Simulation summary

At the r2SCAN+U level, Fe2ZnAc3O9 (space group P-3m1) shows a resistivity–mean free path product along the worst axis of 54.3 ×10⁻¹⁶ Ω m² and a transport spin polarisation of 100 %.
According to DFT-r2SCAN, MnHf2 (space group P-3m1) has a resistivity–mean free path product along the worst axis of 60.7 ×10⁻¹⁶ Ω m².
According to DFT-r2SCAN, Sr3Pt4Zn4 (space group Immm) has a resistivity–mean free path product along the worst axis of 24.1 ×10⁻¹⁶ Ω m².
According to DFT-r2SCAN, In2Ba (space group Imma) has a resistivity–mean free path product along the worst axis of 84.1 ×10⁻¹⁶ Ω m².